A neutral Te-on-Ge antisite (site 2 of 3) in Ge3Sb2Se2Te4 [Cm] (33-atom cell, from the pure elements) was studied in rVV10 (remark: doubtful: it relaxed to a cell whose proportions differ from the given one's by over 8%), where its defect formation enthalpy ΔHf equals 0.85 eV.

Within SCAN+rVV10, a neutral aluminum monovacancy (V_Al) (site 2 of 2) in Pd-Al compound PdAl3 [Pnma] (supercell of 32 atoms, under palladium-rich conditions) (remark: doubtful: it includes the strain energy of another functional's geometry) is found to have a defect formation enthalpy ΔHf of 0.79 eV.

Within OFR2, a neutral tantalum monovacancy (V_Ta) in sodium bismuth tantalum oxide (NaBi2TaO6) [R3] (40-atom host supercell, chemical potentials taken from the elemental phases) (remark: doubtful: it includes the strain energy of another functional's geometry) is found to have a defect formation enthalpy ΔHf of 12.99 eV.

Within optPBE-vdW, a neutral platinum monovacancy (V_Pt) (site 3 of 3) in Pt3HfSe6Te2 [P3m1] (36-atom host supercell, chemical potentials taken from the elemental phases) (remark: doubtful: it includes the strain energy of another functional's geometry) is found to have a defect formation enthalpy ΔHf of 2.23 eV.

A neutral gallium monovacancy (V_Ga) in yttrium gallium oxide (Y4Ga2O) [I4/mmm] (35-atom host supercell, chemical potentials taken from the elemental phases) was studied in PBEsol, where its defect formation enthalpy ΔHf equals 2.35 eV.

Within mBEEF, a neutral germanium monovacancy (V_Ge) (site 2 of 4) in SnSi7Ge8 [P3m1] (32-atom host supercell, chemical potentials taken from the elemental phases) (remark: doubtful: it includes the strain energy of another functional's geometry) is found to have a defect formation enthalpy ΔHf of 3.96 eV.

A neutral Rh vacancy in YbRhIn5 [P4/mmm] (28-atom cell, from the pure elements) was studied in HSE06 (remark: doubtful: it includes the strain energy of another functional's geometry), where its defect formation enthalpy ΔHf equals 2.18 eV.

A neutral Sr interstitial in Sr3MoO6 [R-3] (40-atom cell, from the pure elements) was studied in revTPSS (remark: doubtful: it includes the strain energy of another functional's geometry), where its defect formation enthalpy ΔHf equals 0.52 eV.